Calculated properties

manganese-doped R3m InGaZnO4 with a dopant concentration of 1.4×10²¹ cm⁻³ (11.1% of the gallium sites), host crystal with unmixed Ga and Zn layers at its undoped r2SCAN lattice constants, regularly spaced neutral dopants, without spin-orbit effects by HSE06 on r2SCAN geometries (remark: not checked against measurements) → percentage contribution of manganese to the conduction band minimum (CBM) 1.1 %, CB edge exchange splitting (minority spin minus majority spin) 0.026 eV
amorphous indium-zinc oxide (5:1 In:Zn), O atom (neighbours In at 2.09 Å (which has 5 O), In at 2.11 Å (6 O), In at 2.15 Å (6 O)), quenched, defect-free, sample ID 4, 1 eV broadening applied, energy calibrant: measured ZnO peak by r2SCAN with a full core hole (remark: such values missed their lab check; a learned potential made the glass) → onset energy of the oxygen K-edge NEXAFS spectrum at the 0.25 Mb level 530.88 eV, O K-edge XAS centroid (528–548 eV) 538.18 eV, O K-edge NEXAFS peak position (1st of 3) 533.3 eV, position of the 2nd of 3 oxygen K-edge absorption peaks 538.2 eV, hν at O K-edge XAS peak 3 of 3 539.7 eV